Calculated properties

| crystal | symmetry | system | method | remark | result |
|---|---|---|---|---|---|
| B-Gd2O3 | - | - | r²SCAN+SOC | doubtful | maximum local spin moment 6.733 Bohr magnetons; largest orbital moment magnitude on any atom 0.005 Bohr magnetons |
| Ni2V3 | I4/mmm | (110) surface, 3.5 Å slab | MEAM (force field) | - | E_surf 2.1 J/m2 |
| Br2ClCs2Hg2I3 | Pm | - | DFT (PBEsol) | doubtful: the cell and its end members may not have kept one structure | alloy formation enthalpy from the P21/m parent compounds CsHgBrI2 and CsHgBrCl2 1.674 meV atom⁻¹ |
| FrPbSb | C2/m | (010) surface, 9.2 Å slab | HSE06 hybrid DFT | - | VBM depth below vacuum 3.0 eV |
| tetragonal FeSi2 | - | Na replacing Fe, doped with 5.56% sodium | r2SCAN meta-GGA | - | density of states within about 0.4 eV of the Fermi energy 0.389 states/eV per atom |
| AlCr2O6Sc | R3 | neutral Sc vacancy, supercell size: 40 atoms | PBE0 | doubtful | calculated maximum gap around the Fermi energy 2.022 eV |
| MnFe5Ni4 | P4mm | (110) surface, 3.4 Å film | HSE06 hybrid DFT | - | vacuum work function 4.3 eV |
| CsScTe2 | Cmcm | - | r2SCAN meta-GGA | - | calculated band-gap energy 1.2 eV |
| YH2Cl | P6/mmm | - | DFT (PBEsol) | - | C44 3.13 GPa; ν (Hill average) 0.327 |
| Hf3Se10TiZr | Cm | freestanding sheet, 1-layer-thick film | HSE06+D3 | - | cleaving energy 0.3 J/m2 |
| Bi2Cu2S4SeSr2Te | Amm2 | - | PET-MAD-S 1.6 (machine-learned potential) | - | mean atomic volume 25 Å^3/atom |
| Al3As6In4P | R3m | neutral Al antisite on the As site (site 3 of 6), 42-atom supercell, referenced to the pure elements | DFT-LDA | doubtful: it includes the strain energy of another functional's geometry | E_form 2.5 eV |
| Ga8S5Se3 | P3m1 | neutral Se antisite on the S site (site 3 of 5), 48-atom supercell, referenced to the pure elements | rVV10 | - | E_form 0.4 eV |
| Cu3Pd | P63/mmc | (10-10) surface, 9.0 Å slab | r2SCAN meta-GGA | - | density of states within about 0.2 eV of the Fermi energy 0.273 states/eV per atom |
| Ti2V2Ir | I4/mmm | - | PET-OMAD-S (machine-learned potential) | - | lowest zone-center optical phonon frequency (negative if imaginary) 123.6 cm⁻¹ |
| As2Ir2SeTe | P21 | - | MACE-MPA-0 (machine-learned potential) | - | mean atomic volume 19 Å^3/atom |
| FeO4P | P-1 | neutral Fe vacancy, supercell size: 36 atoms | r2SCAN meta-GGA | doubtful | total spin moment ms of the cell 6 Bohr magnetons; maximum local spin moment 3.955 Bohr magnetons |
| LiNaSe2Zn | C2/m | (010) surface, 4.0 Å slab | HSE12+SOC | - | VBM depth below vacuum 5.9 eV |
| MnNaO4 | P21/c | - | r²SCAN+rVV10 | doubtful: it relaxed to a cell whose proportions differ from the given one's by over 8% | heat of formation -1.5 eV per atom |
| AsP3 | P-1 | - | HSE06+D3(BJ) | doubtful: it includes the strain energy of another functional's geometry | ΔE_mix vs. Cmce P and Cmce As 25.98 meV atom⁻¹ |
| YRh2Zn2 | P4/mbm | - | DFT-LDA | doubtful: it includes the strain energy of another functional's geometry | heat of formation -0.5 eV per atom |
| Ag2SbSnTe4 | P2/m | neutral Ag antisite on the Sb site, 32-atom supercell, referenced to the pure elements | HSE06 hybrid DFT | doubtful: it includes the strain energy of another functional's geometry | E_form 0.4 eV |
| IrTa8 | I4/mmm | neutral Ta vacancy (8-fold site), supercell size: 27 atoms, chemical potential limit: Ta-rich | r2SCAN meta-GGA | - | E_form 3.1 eV |
| MgCd3Se3Te | P3m1 | (11-20) surface, 6.5 Å film | HSE06 hybrid DFT | - | calculated smallest direct gap 2.616 eV |